DFT results

Compound; Symmetry; Case; Functional; Result; expt.
FeNi; Cm; -; r²SCAN + spin-orbit coupling; "magnetic anisotropy constant 0.50 MJ/m³; magnetic anisotropy energy 0.035 meV per magnetic atom; magnetic anisotropy field 0.68 T; magnetic hardness parameter 0.43; bound on the energy product 636 kJ/m³; spin magnetisation 1.86 T"; "FeNi (Fm-3m): saturation magnetisation = 1.6 T (300 K, saturation flux density, quasi-static); FeNi (L1_0, P4/mmm): magnetic anisotropy constant = 1.3 MJ/m³ (298 K)"
Rb4MgCl6; R-3c; -; r²SCAN+rVV10; "field gradient Vzz (Mg) -0.014 ×10²¹ V/m²; field gradient's asymmetry (Mg) 0.00; quadrupole coupling size (Mg) 0.068 MHz; highest NQR line (Mg) 0.020 MHz; field gradient Vzz (Cl) 4.45 ×10²¹ V/m²; field gradient's asymmetry (Cl) 0.25"; -
NaMnI4; C2/m; -; r²SCAN+U+rVV10; "states at the Fermi level per eV per atom of its element (Mn 3d) 0.19; states at the Fermi level per eV per atom of its element (I 5p) 0.56"; -
LiTlPuCl6; P-31c; -; r²SCAN+rVV10; "sizes of spin moments (with spin-orbit coupling, Pu) 3.68 μB; net spin moment (with spin-orbit coupling) 3.86 μB per formula unit"; -
TiVPtZn; No. 216; -; r²SCAN; "states at the Fermi level per eV per atom of its element (Ti 3d) 0.044; states at the Fermi level per eV per atom of its element (V 3d) 0.009; states at the Fermi level per eV per atom of its element (Pt 5d) 0.023; states at the Fermi level per eV per atom of its element (Zn 3d) 0.00"; -
YAu2Sn; Fm-3m; -; r²SCAN; "interband ε2 (0.5 eV) 20; interband ε2 (0.75 eV) 24; interband ε2 (1 eV) 35; interband ε2 (1.25 eV) 52; interband ε2 (1.5 eV) 38; interband ε2 (2 eV) 12"; -
BaAgSb; No. 109; -; HSE; "theoretical least direct gap 0.81 eV; theoretical band gap with spin-orbit coupling 0.68 eV; theoretical least direct gap with spin-orbit coupling 0.79 eV"; -
Co2Ir; No. 62; -; r²SCAN; "states at the Fermi level per eV per atom of its element (Co 3d) 0.84; states at the Fermi level per eV per atom of its element (Ir 5d) 0.74"; -
YRhCu2; No. 139; -; r²SCAN; "mean Bader charge (Y) 1.58 e; mean Bader charge (Rh) -0.99 e; mean Bader charge (Cu) -0.30 e"; -
Cr2SnGeO8; No. 12; -; r²SCAN+U; "elastic constant (C44) 136 GPa; elastic constant (C55) 119 GPa; elastic constant (C66) 46.2 GPa; elastic constant (C15) 8.1 GPa; elastic constant (C25) -3.4 GPa; elastic constant (C35) 3.1 GPa"; -
Cu2Ga2Te3S; C2; -; r²SCAN+rVV10 shifted to the HSE06 gap; "refractive index at 589 nm (at 50° from c) 3.60; refractive index at 589 nm (along b) 3.66; refractive index at 589 nm (at 24° from a) 3.77"; -
Rb4RuO4; No. 12; 99Ru Mössbauer effect; r²SCAN; "isomer shift against Ru metal (Ru) 0.39 mm/s; quadrupole coupling (Ru) 0.10 mm/s; field gradient Vzz (Ru) 1.26 ×10²¹ V/m²; field gradient's asymmetry (Ru) 0.46"; -
NaPbMoF6; P-31c; -; r²SCAN+U; electron effective mass 0.96 electron masses; -
Ti3Mo; No. 225; -; r²SCAN; "electrons per atom (filled shells, Ti 3d) 2.9; band centre from the Fermi level (filled shells, Ti 3d) -1.31 eV; electrons per atom (filled shells, Mo 4d) 5.6; band centre from the Fermi level (filled shells, Mo 4d) -1.62 eV"; -
C7H10AgN3O3; P-1; -; r²SCAN+rVV10; "electron density of states mass 7.8 m_e; effective density of conduction states at 300 K 5.5e+20 per cm³; distance to the next conduction band 0.20 eV; hole mass 11 m_e; hole density of states mass 6.3 m_e; effective density of valence states at 300 K 4e+20 per cm³"; -
Sr3CaMnTi3O12; No. 28; -; r²SCAN+U; "field gradient Vzz (Ca) -1.63 ×10²¹ V/m²; field gradient's asymmetry (Ca) 0.18; quadrupole coupling size (Ca) 1.61 MHz; highest NQR line (Ca) 0.344 MHz; field gradient Vzz (Mn) 3.31 ×10²¹ V/m²; field gradient's asymmetry (Mn) 0.31"; -
YNi4CuSn2; No. 166; -; r²SCAN; "unscreened plasma energy of free electrons 4.66 eV; least unscreened plasma energy over polarisations 3.31 eV; lowest plasmon 13.83 eV; plasmonic quality −ε1/ε2 at 633 nm 0.35; sunlight absorbed by an opaque piece 37 %; daylight through a 10 nm film 31 %"; -
MnPd2Cu; No. 225; -; r²SCAN; volume 14.0 Å³ per atom; -
Rb3Tl3ZnCl8; R-3m; -; r²SCAN+rVV10; "field gradient Vzz (Rb) 4.58 ×10²¹ V/m²; field gradient's asymmetry (Rb) 0.57; quadrupole coupling size (Rb) 14.8 MHz; highest NQR line (Rb) 7.78 MHz; field gradient Vzz (Tl) 8.37 ×10²¹ V/m²; field gradient's asymmetry (Tl) 0.57"; -
K2CrTe3O12; C2/m; -; r²SCAN shifted to the HSE06 gap; "theoretical onset above band gap 0.20 eV; onset of direct absorption at 10 per μm 2.74 eV; direct absorption at 589 nm 0.00 per μm; efficiency of an ideal solar cell 0.5 μm thick by direct absorption 7.9 %"; -
La2CuGe3; No. 25; -; r²SCAN; "field gradient Vzz (Cu) 2.50 ×10²¹ V/m²; field gradient's asymmetry (Cu) 0.71; quadrupole coupling size (Cu) 13.3 MHz; highest NQR line (Cu) 7.17 MHz"; -
La2CoPdN; No. 123; -; r²SCAN; resistivity times mean free path along worst axis 27.8 ×10⁻¹⁶ Ω m²; -
K3ScSb2Se6; No. 12; -; r²SCAN+rVV10; "mean Bader basin volume (K) 21.3 Å³; mean Bader basin volume (Sc) 11.2 Å³; mean Bader basin volume (Sb) 22.1 Å³; mean Bader basin volume (Se) 35.7 Å³"; -
K3Ce2USe6; C2/m; -; r²SCAN+rVV10; volume 30.9 Å³ per atom; -
Y2FeSn4; No. 38; -; r²SCAN; "mean Bader basin volume (Y) 17.8 Å³; mean Bader basin volume (Fe) 16.0 Å³; mean Bader basin volume (Sn) 29.9 Å³"; -
SrCa3Pd; No. 221; -; r²SCAN; "plasma frequency 3.37 eV; rms Fermi velocity 5.93 ×10⁵ m/s; resistivity times mean free path 26.8 ×10⁻¹⁶ Ω m²; spin polarisation of current -41 %"; -
Ba3BiHf2O9; No. 164; -; r²SCAN; "elastic constant (C11) 263 GPa; elastic constant (C12) 87.4 GPa; elastic constant (C13) 96.8 GPa; elastic constant (C33) 251 GPa; elastic constant (C44) 97.4 GPa; elastic constant (C14) -14.9 GPa"; -
Y2IrAgC; No. 123; -; r²SCAN; volume 19.4 Å³ per atom; -
ThMo2Si2C; No. 123; -; r²SCAN; "nearest neighbours (Mo–C) 2.12 Å; nearest neighbours (Si–Si) 2.37 Å; nearest neighbours (Th–C) 2.68 Å"; -
SrTa2O6; No. 162; -; r²SCAN; formation energy -3.26 eV per atom; -
TaFe4Ga; No. 216; -; r²SCAN; "site moments (Ta) -0.77 μB; site moments (Fe) 2.34 μB; site moments (Ga) -0.08 μB"; -
C10H8Br2CdN2; No. 15; -; r²SCAN + spin-orbit coupling; "valence spin splitting 0.00 meV; valence spin splitting coefficient α 0.00 eV Å; conduction spin splitting 0.00 meV; conduction spin splitting coefficient α 0.00 eV Å"; -